1. SrAuGe3 (I4mm), on the lattice of SrAuSn3: r2SCAN (remark: doubtful) free-carrier plasma energy in the c direction 1.897 eV
2. NSnY$_{2}$ (R-3m, #166): PBEsol (remark: doubtful) free-carrier plasma energy in the c direction 2.078 eV, out-of-plane (c-axis) ρλ product 64.03 10⁻¹⁶ Ω m²
3. Nb2AlC (R-3m): r2SCAN (remark: doubtful) free-carrier plasma energy in the c direction 4.436 eV
4. TeY$_{2}$Zn$_{2}$ (P-6m2, #187): r2SCAN (remark: doubtful: two programs disagree under PBEsol) free-carrier plasma energy in the c direction 1.953 eV